Computed values

At the r2SCAN level, a substrate-free layer, 2.95 nm thick, parallel to the (110) plane of RuAl (Pm-3m, cubic) (slab of 14 atomic layers, ordered F adlayer (7.9 atoms/nm²) on the top surface, 300 K, transport along [001]) (remark: not checked against measurements; magnetic here, unlike the bulk, perhaps spuriously; functionals differ widely on its moments) shows a Sharvin conductance per width G<sub>Sh</sub>/W at a Fermi-level offset of -0.2 eV of 47.4 G₀/nm, a Sharvin conductance per width G<sub>Sh</sub>/W at a Fermi-level offset of -0.1 eV of 45.8 G₀/nm, a Sharvin conductance per width G<sub>Sh</sub>/W at a Fermi-level offset of +0.1 eV of 40.5 G₀/nm and a Sharvin conductance per width G<sub>Sh</sub>/W at a Fermi-level offset of +0.2 eV of 36.4 G₀/nm.
At the B2GP-PLYP-D3(BJ)//ωB97X-D3(BJ) level, the gas-phase ion-pair formation e⁻ + Se(NMe2) → Se⁻ + NMe2⁺ + e⁻ (remark: not checked against measurements; a ground state's spin is unsure; the ion is taken intact, though it has a lower isomer) shows a thermodynamic energy threshold E<sub>thr</sub> at 0 K of 9.37 eV.
At the r²SCAN + Boltzmann transport with a constant relaxation time level, ReGe<sub>2</sub> (C2/m, monoclinic) (relaxed using the r2SCAN functional, b the shortest axis and a the longest) (remark: this method missed its lab check on Hall coefficients for a constant mean free path; a component's sign depends on the scattering that is assumed; so anisotropic that a polycrystal's value can lie far from the mean) shows a direction-averaged initial slope dρ_H/dB of the ordinary Hall resistivity at 295 K (negative if electron-like) of 4.88 ×10⁻¹⁰ m³/C.
At the scalar-relativistic r²SCAN level, an isolated pair of neutral Si and I atoms (lowest electronic state found, classical scattering by the repulsive part of the potential, I striking Si at rest, by laboratory energy) (remark: not checked against measurements) shows a nuclear stopping cross-section ε<sub>n</sub> at an incident energy of 552 eV of 718 eV Å², a nuclear stopping cross-section ε<sub>n</sub> at an incident energy of 1656 eV of 1240 eV Å², a nuclear stopping cross-section ε<sub>n</sub> at an incident energy of 5519 eV of 2090 eV Å² and a nuclear stopping cross-section ε<sub>n</sub> at an incident energy of 16556 eV of 2960 eV Å².
According to r²SCAN-D4//PBE0-D3(BJ), the gas-phase reaction GaH3 + NH3 → GaH2(NH2) + H2 (remark: not checked against measurements) has a 298 K reaction enthalpy of -45.7 kJ mol⁻¹.
At the ωB97X-D3(BJ) level, gaseous SiMe2(OMe) (name: methoxodimethylsilicon) shows a minimum center–ligand bond length r(Si–C) of 1.870 Å, a maximum centre-to-ligand Si–C distance of 1.881 Å, a Si–O separation of 1.659 Å, a θ(C–Si–C) of 111 degrees, a smallest ∠(C–Si–O) of 105 degrees and a widest C–Si–O angle of 110 degrees.
According to LC-ωPBE-D3(BJ)/SMD//B3LYP-D4, the aqueous oxidation of the Si-C bond of Si(OH)3-CH2SiH3 (a cluster model of SiC or SiCO) by H2SO5 (extra explicit H2O: 3, etchant: 1 M and preassociated, oxidation: multistep) (remark: this method missed its lab check; the change with temperature is unreliable) has a log10 of the Eyring rate constant per bond (s⁻¹) at 80 °C and 1 M preassociated etchant of -13.5 and a log10 of the Eyring rate constant per bond (s⁻¹) at 130 °C and 1 M preassociated etchant of -11.5.
According to PBE0-D3(BJ)/SMD//B3LYP-D4 with no outer waters, the aqueous ligand substitution [SiF<sub>2</sub>(OH)<sub>3</sub>]⁻ + HF → [SiF<sub>3</sub>(OH)<sub>2</sub>]⁻ + H<sub>2</sub>O (remark: not checked against measurements, and ωB97M-V/SMD's mean absolute error on binding constants is 8.1 log units) has a log K value for the reaction at 25 °C of 7.8.
According to r²SCAN ΔSCF, a metal with a share of the trapped electrons at interstitial H (charge -1; with two electrons trapped on metals) in amorphous InGaZnO4 (cooled at 270 K/ps) (remark: not checked against measurements; a learned potential made the glass; without the cell's charged background, about 0.2 eV higher per unit of positive charge; some sites may ionize in a larger cell; some sites aren't minima in HSE06; some sites include a lasting rearrangement of the glass; most sites are probably less stable than at charge +1) has an average In 3d binding energy shift for 35 sites occupied by In, with respect to the In average in the defect-free film of -0.43 eV, a ΔE<sub>B</sub>(In 3d) relative to the In average in the defect-free film (minimum of 35 In sites) of -0.85 eV, an In 3d chemical shift with respect to the average In 3d binding energy in the defect-free film, highest of 35 sites where that atom is indium of 0.08 eV, an avg. ΔBE(In 3d) (15 sites bonded to 3 O, vs. mean In BE of the defect-free film) of -0.32 eV, an avg. ΔBE(In 3d) (15 sites bonded to 4 O, vs. mean In BE of the defect-free film) of -0.49 eV and an avg. ΔBE(In 3d) (4 sites bonded to 5 O, vs. mean In BE of the defect-free film) of -0.50 eV.
According to HSE06//r²SCAN+rVV10, an individual Al adatom on the (2×1) reconstruction of Si(100) with all dimer atoms singly H-terminated (remark: the same calculation in r2SCAN+rVV10 missed its lab check on barriers; may depend on the cell and k-mesh) has a hopping barrier along the easiest diffusion direction of 0.101 eV.
At the transition-state theory on rev-vdW-DF2//r²SCAN+rVV10 (no better than guessing on published processes) level, the initial uptake of RuO4 after the inhibitor 1,3-dimethylimidazol-2-ylidene (100 Pa; a layer with a one-molecule gap in each cell wherever it stays) on clean Cu(111) vs. SiOCH modelled as methylated a-SiO<sub>2</sub> with 2.8 Si-CH<sub>3</sub>/nm² and 1.4 OH/nm² (precursor pressure of 10 Pa) (remark: this method missed its lab check on sticking probabilities; first steps on ideal surfaces, not a film's selectivity; one patch of a glass that a learned potential made; the slab may have a lower form; this approach missed its lab check on selectivity; uptake on Cu(111) may be too high; uptake on SiOCH may be too low) shows a log10(R_Cu(111)/R_SiOCH) for uptake at 150 °C of 13.8, a log10(R_Cu(111)/R_SiOCH) for uptake at 250 °C of 11.9 and a log10(R_Cu(111)/R_SiOCH) for uptake at 350 °C of 10.6.
At the optB88-vdW//r²SCAN+rVV10 level, the reaction [C4H11O2Si]* + Mo(CO)6 → [C4H11O2Si]Mo(CO)5* + CO at a full inhibitor layer of butyltrihydroxysilane (bound by Si(nBu)(OH)3 + H* → SiC4H11O2* + H2O; 2.8 per nm²) on a-SiO<sub>2</sub> with a surface OH coverage of 4.1 per nm² (1.45 nm² supercell) (remark: not checked against measurements; one patch of a glass that a learned potential made; the slab has a lower form) shows an E(adsorbed products) − E(separated reactants) of 0.10 eV.
According to r²SCAN with half a core hole, the mean spectrum of 32 random O atoms in amorphous In-Ga-Zn oxide (In:Ga:Zn = 3:1:2) (defect-free, 1 eV broadening, energy scale calibrated to ZnO's measured peak) (remark: not checked against measurements; a learned potential made the glass) has a X-ray absorption cross-section σ at O K-edge peak 1 of 2 of 0.88 Mb and an O K-edge XANES peak height (absolute cross section, 2nd of 2 peaks) of 0.89 Mb.
At the LDA level, wurtzite ZnO with Li on 8.33% of the cation sites and Ga on 8.33% of the cation sites (stress-free, one quasi-random Zn40Li4Ga4O48 cell) (remark: not checked against measurements) shows an ε<sub>⊥</sub>^S (static, E ⊥ c) of 9.36 and an ε<sub>zz</sub> (static, z ∥ c) at constant strain of 10.27.
According to RPBE on rescaled r²SCAN geometries, O at a vacancy trap on the Al sublattice of TiAlN<sub>2</sub> (I4<sub>1</sub>/amd, tetragonal) (O next to 2 Al and 3 Ti and 1 N, host N displaced off the lattice sites, including the vacancy's formation, O taken from H2O with release of H2, removed Al referred to the pure element) (remark: not checked against measurements; a site further from the vacancy may bind it more) has a solution energy without ZPE correction of 4.16 eV and a solution energy E<sub>sol</sub> with r²SCAN ZPE of 3.96 eV.
According to rev-vdW-DF2, Mo(CH2CHCH2)(CO) adsorbed on Mo(111) has a shortest bond from adsorbate Mo to surface Mo of 2.59 Å, a smallest bond length between C of the adsorbate and Mo of the surface of 2.13 Å, a smallest bond length between O of the adsorbate and Mo of the surface of 2.23 Å, a longest Mo-C bond length in the adsorbate of 2.35 Å, an intramolecular C–C bond length of the adsorbed species of 1.45 Å and an intra-adsorbate C–O bond length of 1.31 Å.